Formula, Symmetry, Case, Functional, Result, measured
8H-ZnS, P63mc, at 6 GPa, DD-RSH-CAM, calculated Eg (direct) 4.428 eV, "ZnS (8H, P63mc) at ambient pressure: band gap = 3.83 eV"
InAl2P2Sb, Cm, -, LDA (VWN), calculated Eg (direct) 1.001 eV, -
TiGe3C4, P3m1, at the lattice parameters of TiSi3C4, hybrid DFT (HSE06), calculated Eg (direct) 2.343 eV, -
KRbLaYTe4, P2/m, -, DFT (r2SCAN), calculated Eg (direct) 1.849 eV, -
ordered Cd0.6Hg0.4S0.2Te0.8, R3m, -, hybrid DFT (HSE06), calculated Eg (direct) 0.605 eV; hole eff. mass (directional harmonic avg.) 0.136 mₑ, -
ZrSnPtS6, P3m1, -, r²SCAN-L, calculated Eg (direct) 1.399 eV, -
BaGa2Te4, P4/nbm, at the lattice parameters of BaIn2Te4, MGGAC, calculated Eg (direct) 1.490 eV, -
MgHg2ZnTe4, P-4m2, -, hybrid DFT (HSE06), calculated Eg (direct) 1.128 eV, -
YRhTe, F-43m, "-2.4% biaxial strain in the (111) plane, other dimensions held", TM, calculated Eg (direct) 0.788 eV, -
KNaZn2As2, P-3m1, -, hybrid DFT (HSE06), calculated Eg (direct) 1.284 eV, -
Li2BeSnS4, I-4, -, PBEsol+D3, calculated Eg (direct) 2.496 eV, -
Pb2ZnSSe2, P-3m1, on the lattice of Pb2SnSSe2, hybrid DFT (HSE06), calculated Eg (direct) 0.924 eV, -